According to HSE06, BaMg<sub>2</sub>MnSe<sub>4</sub> (Cmcm) has a theoretical electronic band gap of 2.54 eV.
According to r²SCAN, Li<sub>2</sub>PbRuF<sub>8</sub> (C2/m) has a minimum ruthenium–fluorine bond distance d<sub>min</sub> of 1.86 angstrom, a minimum lithium–fluorine bond distance d<sub>min</sub> of 1.90 angstrom and a minimum lead–fluorine bond distance d<sub>min</sub> of 2.39 angstrom.